With PET-OMat-S (machine-learned potential), we obtain for SnSi2 [I4/mmm] a volume per atom of 19.8 Å^3/atom.
Calculations on Pt$_2$Ni [P$\bar{3}$m1] with r2SCAN+rVV10 yield a volume per atom of 14.0 Å^3/atom.
Calculations on Ba$_2$CuAgSb$_2$ [P$\bar{6}$m2] (+1% uniaxial strain along [11-20]) with PBEsol yield a volume per atom of 29.5 Å^3/atom.
With r2SCAN, we obtain for Ti$_4$CrN$_4$ [I4/m] (+3.6% biaxial strain in the (001) plane) a cell parameter a of 6.829 Å, a unit-cell edge length c of 4.162 Å, a mass density of 5.125 g cm⁻³, a mean NN distance of 2.031 Å, a smallest first-neighbour distance of titanium of 2.018 Å and a distance from titanium to the furthest atom in its first coordination sphere of 2.275 Å.
With GFN1-xTB (tight binding), we obtain for Ir$_7$Zn [Fm$\bar{3}$m] a Voigt–Reuss–Hill shear modulus of 109.0 GPa, a Hill Young's modulus E$_H$ of 275.2 GPa, an elastic stiffness coefficient c$_{11}$ of 298.5 GPa, an elastic stiffness coefficient c$_{12}$ of 140.6 GPa, an elastic stiffness coefficient c$_{44}$ of 135.2 GPa and a Poisson's ratio (Voigt–Reuss–Hill average) of 0.263.
Calculations on TaCo2Cu [Fm-3m] with PBEsol yield an electronic density of states near the Fermi level (within about 0.2 eV) of 0.351 states/eV per atom, a mean Fermi velocity ⟨v$_F$⟩ of 3.617 10⁵ m/s, a Voigt–Reuss–Hill shear modulus of 66.24 GPa, a Hill Young's modulus E$_H$ of 182.2 GPa and a Poisson's ratio (Voigt–Reuss–Hill average) of 0.375.
Calculations on COSe [R3m] (on the lattice of COS) with vdW-DF3-opt1 yield a Voigt–Reuss–Hill shear modulus of 8.15 GPa, a Hill Young's modulus E$_H$ of 20.93 GPa, an elastic stiffness coefficient c$_{11}$ of 22.80 GPa, an elastic stiffness coefficient c$_{12}$ of 10.24 GPa and an elastic stiffness coefficient c$_{13}$ of 4.61 GPa.
With TPSSh, we obtain for MgMnSe$_2$ [P$\bar{4}$m2] (at 6 GPa) a total magnetic moment per atom of 1.25 μB/atom.
Calculations on HgGaCl4 [P-1] (-2.4% uniaxial strain along [100]) with HSE06+D3 yield a calculated E$_{gap}$ of 3.92 eV.
Calculations on V$_{15}$Cr [Cmmm] with r2SCAN yield a calculated E$_{gap}$ of 0.00 eV.
Calculations on rock salt terbium monotelluride (+2% biaxial strain in the (110) plane, other dimensions held) with HSE06 yield a largest local spin magnetic moment μ$_{spin}$ of 5.992 μB.
Calculations on KTlCl$_2$ [R$\bar{3}$m] with RPA@r2SCAN yield a formation energy per atom of -1.69 eV atom⁻¹.
Calculations on CsLiLaRuO$_6$ [F$\bar{4}$3m] with PBEsol yield an electronic density of states near the Fermi level (within about 0.2 eV) of 0.499 states/eV per atom.
With BLYP+D3, we obtain for C$_6$H$_{12}$Se$_2$ [P$\bar{1}$] a calculated E$_{gap}$ of 1.74 eV.
Calculations on NiAs-type magnesium telluride (-1% uniaxial strain along [11-20]) with HSE06 yield an electron effective mass m* of 0.27 m_e.
Calculations on Pb$_2$RuTaO$_6$ [P4/mmm] with LDA (VWN) yield an electronic density of states near the Fermi level (within about 0.2 eV) of 0.434 states/eV per atom, a spin polarization near the Fermi level of -8.61 % and a largest local spin magnetic moment μ$_{spin}$ of 0.260 μB.